Calculated properties

| crystal | symmetry | method | relative DMFT spectral weight of the magnetic ions at the poorer gap edge (taken as 0 for no gap or a gap set by a wide band) [%] |
|---|---|---|---|
| RhFe$_3$NbHf | #99 | r2SCAN+DMFT at 600 K with a fixed double counting | 0.00 |